Relaxed structures from a DFT study of these cases:
- the reaction Li* + F* + CH3COOH(g) → Li(CH3COO)* + HF(g) at a top Li atom (originally bonded to 5 F) on LiF(100)
- the reaction Li(CH3COO)* → Li vacancy + Li(CH3COO)(g) at a top Li atom (originally bonded to 5 F) on LiF(100)
- the reaction Li* + F* → Li vacancy + LiF(g) at a top Li atom (originally bonded to 5 F) on LiF(100)
- the reaction Li* + F* + CH3COOH(g) → Li vacancy + Li(CH3COO)(g) + HF(g) at a top Li atom (originally bonded to 5 F) on LiF(100)
- the etch reaction LiF(s) + CH3COOH(g) → Li(CH3COO)(g) + HF(g) of bulk LiF (Fm-3m)
- a top Li atom (originally bonded to 5 F) carrying 1 CH3COO (the surface has 1 F fewer) on LiF(100)

They can include metastable forms and reference structures, such as a clean host or a free molecule. Learned potentials proposed many of the starting structures, and made any amorphous part.

A slab (2 C, 74 F, 3 H, 75 Li and 2 O atoms), relaxed in r2SCAN+rVV10 with the first 60 atoms held:
156
Lattice="11.5842 0 0 -5.4514 10.2214 0 0 0 27.5" pbc="T T F"
F 0 0 6
F 2.726 0.682 6
F 5.452 1.363 6
F 8.177 2.044 6
F -0.681 2.726 6
F 2.045 3.407 6
F 4.77 4.088 6
F 7.496 4.77 6
F -1.363 5.451 6
F 1.363 6.133 6
F 4.089 6.814 6
F 6.814 7.496 6
F -2.044 8.177 6
F 0.682 8.859 6
F 3.407 9.54 6
Li 7.155 0.34 6.057
Li 9.881 1.022 6.057
Li 1.022 1.703 6.057
Li 3.748 2.385 6.057
Li 6.473 3.066 6.057
Li 9.199 3.748 6.058
Li 0.341 4.429 6.057
Li 3.066 5.111 6.057
Li 5.792 5.792 6.057
Li -3.066 6.473 6.057
Li -0.341 7.155 6.058
Li 2.385 7.836 6.057
Li 5.111 8.518 6.057
Li -3.748 9.199 6.057
Li -1.022 9.881 6.058
Li 0 0 7.998
F 7.155 0.341 8.009
Li 2.725 0.681 7.998
F 9.881 1.022 8.008
Li 5.451 1.363 7.999
F 1.023 1.704 8.008
Li 8.177 2.044 7.998
F 3.748 2.385 8.009
Li -0.682 2.725 7.998
F 6.474 3.067 8.008
Li 2.044 3.407 7.998
F 9.2 3.748 8.008
Li 4.77 4.088 7.998
F 0.341 4.429 8.008
Li 7.495 4.77 7.998
F 3.067 5.111 8.009
Li -1.363 5.451 7.998
F 5.793 5.792 8.008
Li 1.363 6.133 7.998
F -3.066 6.474 8.008
Li 4.088 6.814 7.998
F -0.34 7.155 8.008
Li 6.814 7.495 7.998
F 2.385 7.837 8.009
Li -2.045 8.177 7.998
F 5.111 8.518 8.008
Li 0.681 8.858 7.998
F -3.747 9.199 8.008
Li 3.407 9.54 7.998
F -1.022 9.881 8.008
F 0.001 0 9.99
Li 7.155 0.34 9.993
F 2.728 0.681 9.991
Li 9.88 1.02 9.993
F 5.455 1.369 9.998
Li 1.024 1.701 9.991
F 8.175 2.049 9.998
Li 3.748 2.384 9.993
F -0.686 2.727 9.995
Li 6.472 3.065 9.996
F 2.046 3.407 9.99
Li 9.203 3.747 9.992
F 4.776 4.089 9.998
Li 0.339 4.433 9.995
F 7.496 4.77 9.994
Li 3.065 5.109 9.993
F -1.368 5.45 9.998
Li 5.79 5.796 9.992
F 1.363 6.133 9.99
Li -3.062 6.481 9.999
F 4.093 6.811 9.995
Li -0.343 7.155 9.996
F 6.816 7.49 9.998
Li 2.383 7.837 9.991
F -2.046 8.174 9.996
Li 5.115 8.517 9.995
F 0.681 8.861 9.991
Li -3.746 9.198 9.996
F 3.406 9.541 9.99
Li -1.023 9.878 9.996
Li 7.509 4.792 11.937
F 7.153 0.343 11.976
Li 2.726 0.677 11.988
F 9.882 1.023 11.971
Li 5.447 1.355 11.989
F 1.023 1.703 11.97
Li 8.177 2.037 11.998
F 3.751 2.384 11.976
Li -0.672 2.722 11.981
F 6.486 3.087 12.012
Li 2.04 3.406 11.982
F 9.176 3.754 12.002
Li 4.763 4.086 11.998
F 0.341 4.424 11.968
F 3.067 5.112 11.971
Li -1.374 5.468 12.012
F 5.808 5.774 12.002
Li 1.358 6.134 11.984
F -3.074 6.46 12.004
Li 4.082 6.82 11.98
F -0.338 7.159 11.976
Li 6.835 7.494 12.013
F 2.384 7.837 11.97
Li -2.05 8.168 12.006
F 5.106 8.516 11.968
Li 0.677 8.857 11.988
F -3.745 9.203 11.976
Li 3.409 9.536 11.982
F -1.019 9.885 11.975
Li -5.448 10.217 11.984
Li 7.167 0.316 13.926
Li 9.886 1.003 13.922
Li 1.021 1.702 13.925
Li 3.724 2.385 13.926
Li 6.436 2.999 13.943
Li 9.274 3.712 13.917
Li 0.348 4.436 13.925
Li 3.048 5.106 13.922
Li 5.725 5.842 13.917
Li -0.326 7.153 13.939
Li 2.386 7.833 13.925
Li 5.115 8.527 13.925
Li -3.758 9.208 13.939
Li -1.022 9.882 13.935
F -0.003 0.008 13.978
F 2.72 0.691 13.983
F 5.446 1.353 13.995
F 8.193 2.004 13.989
F -0.674 2.715 13.979
F 2.032 3.407 13.979
F 4.728 4.084 13.988
F -1.328 5.438 13.957
F 1.371 6.134 13.978
F 4.075 6.815 13.98
F 6.784 7.521 13.956
F -2.021 8.214 13.982
F 0.694 8.858 13.982
F 3.413 9.528 13.979
Li -2.99 6.59 14.178
O 7.442 4.679 14.397
C 7.603 4.955 15.668
O 8.202 5.958 16.051
H 7.44 2.977 16.467
H 5.93 3.88 16.459
C 7.005 3.965 16.639
H 7.183 4.271 17.666

A slab (2 C, 74 F, 3 H, 75 Li and 2 O atoms), relaxed in r2SCAN+rVV10 with the first 60 atoms held:
156
Lattice="11.5842 0 0 -5.4514 10.2214 0 0 0 27.5" pbc="T T F"
F 0 0 6
F 2.726 0.682 6
F 5.452 1.363 6
F 8.177 2.044 6
F -0.681 2.726 6
F 2.045 3.407 6
F 4.77 4.088 6
F 7.496 4.77 6
F -1.363 5.451 6
F 1.363 6.133 6
F 4.089 6.814 6
F 6.814 7.496 6
F -2.044 8.177 6
F 0.682 8.859 6
F 3.407 9.54 6
Li 7.155 0.34 6.057
Li 9.881 1.022 6.057
Li 1.022 1.703 6.057
Li 3.748 2.385 6.057
Li 6.473 3.066 6.057
Li 9.199 3.748 6.058
Li 0.341 4.429 6.057
Li 3.066 5.111 6.057
Li 5.792 5.792 6.057
Li -3.066 6.473 6.057
Li -0.341 7.155 6.058
Li 2.385 7.836 6.057
Li 5.111 8.518 6.057
Li -3.748 9.199 6.057
Li -1.022 9.881 6.058
Li 0 0 7.998
F 7.155 0.341 8.009
Li 2.725 0.681 7.998
F 9.881 1.022 8.008
Li 5.451 1.363 7.999
F 1.023 1.704 8.008
Li 8.177 2.044 7.998
F 3.748 2.385 8.009
Li -0.682 2.725 7.998
F 6.474 3.067 8.008
Li 2.044 3.407 7.998
F 9.2 3.748 8.008
Li 4.77 4.088 7.998
F 0.341 4.429 8.008
Li 7.495 4.77 7.998
F 3.067 5.111 8.009
Li -1.363 5.451 7.998
F 5.793 5.792 8.008
Li 1.363 6.133 7.998
F -3.066 6.474 8.008
Li 4.088 6.814 7.998
F -0.34 7.155 8.008
Li 6.814 7.495 7.998
F 2.385 7.837 8.009
Li -2.045 8.177 7.998
F 5.111 8.518 8.008
Li 0.681 8.858 7.998
F -3.747 9.199 8.008
Li 3.407 9.54 7.998
F -1.022 9.881 8.008
F 0 0.001 9.99
Li 7.157 0.339 9.992
F 2.727 0.681 9.989
Li 9.88 1.02 9.993
F 5.455 1.367 9.995
Li 1.024 1.703 9.991
F 8.177 2.05 9.997
Li 3.748 2.388 9.995
F -0.686 2.729 9.996
Li 6.47 3.064 9.992
F 2.044 3.407 9.991
Li 9.201 3.747 9.994
F 4.775 4.089 9.998
Li 0.342 4.431 9.993
F 7.496 4.77 9.993
Li 3.069 5.111 9.996
F -1.368 5.449 9.997
Li 5.786 5.796 9.999
F 1.362 6.132 9.991
Li -3.066 6.478 9.992
F 4.092 6.812 9.995
Li -0.339 7.154 9.992
F 6.816 7.491 9.998
Li 2.388 7.835 9.994
F -2.046 8.172 9.994
Li 5.112 8.516 9.996
F 0.68 8.859 9.989
Li -3.751 9.198 9.995
F 3.407 9.541 9.99
Li -1.022 9.881 9.99
Li 7.473 4.784 11.938
F 7.153 0.34 11.971
Li 2.725 0.682 11.984
F 9.882 1.026 11.973
Li 5.445 1.355 11.981
F 1.022 1.704 11.972
Li 8.18 2.037 11.997
F 3.749 2.379 11.97
Li -0.675 2.722 11.986
F 6.491 3.081 12.001
Li 2.048 3.407 11.986
F 9.178 3.761 12.008
Li 4.772 4.107 12.012
F 0.338 4.426 11.974
F 3.063 5.111 11.974
Li -1.355 5.453 11.997
F 5.807 5.783 12.003
Li 1.37 6.134 11.987
F -3.071 6.452 12
Li 4.1 6.808 12.004
F -0.341 7.157 11.971
Li 6.799 7.486 12.01
F 2.382 7.838 11.97
Li -2.04 8.187 11.981
F 5.109 8.521 11.973
Li 0.684 8.857 11.983
F -3.742 9.202 11.969
Li 3.409 9.533 11.986
F -1.02 9.879 11.97
Li -5.449 10.219 11.985
Li 7.163 0.317 13.924
Li 9.882 1.003 13.925
Li 1.022 1.704 13.928
Li 3.731 2.385 13.927
Li 6.422 2.995 13.918
Li 9.263 3.71 13.941
Li 0.358 4.437 13.925
Li 3.063 5.102 13.938
Li -3.028 6.554 13.917
Li -0.317 7.159 13.924
Li 2.39 7.833 13.93
Li 5.117 8.525 13.937
Li -3.755 9.214 13.926
Li -1.021 9.881 13.927
F -0.002 0.011 13.979
F 2.723 0.683 13.981
F 5.447 1.343 13.981
F 8.179 2.004 13.987
F -0.676 2.723 13.992
F 2.033 3.404 13.98
F 4.744 4.056 13.957
F -1.327 5.47 13.987
F 1.366 6.131 13.981
F 4.058 6.832 13.978
F 6.832 7.534 13.956
F -2.029 8.191 13.981
F 0.688 8.855 13.981
F 3.411 9.536 13.98
Li 5.678 5.861 14.177
O 7.586 4.718 14.392
C 7.32 4.884 15.664
O 6.318 5.481 16.054
H -2.275 4.733 16.439
H 8.407 3.223 16.46
C 8.323 4.299 16.63
H 8.03 4.488 17.659

A molecule (2 C, 3 H, 1 Li and 2 O atoms), relaxed in r2SCAN+rVV10:
8
pbc="F F F"
Li 1.107 -0.35 2.291
O 0.697 -1.205 0.709
C 0.225 -0.063 0.413
C -0.437 0.14 -0.924
O 0.278 0.908 1.231
H -0.264 1.152 -1.284
H -1.514 0.016 -0.794
H -0.092 -0.598 -1.644
